According to HSE06, interstitial H at the (100) twin boundary in monoclinic HfO2 (in charge state +1, with 1.10 nm² of boundary area per solute atom) (remark: not checked against measurements; no finite-size charge correction) has an E_seg at the most stable site, relative to a bulk HfO2 interstitial site (negative = bound) of -0.03 eV.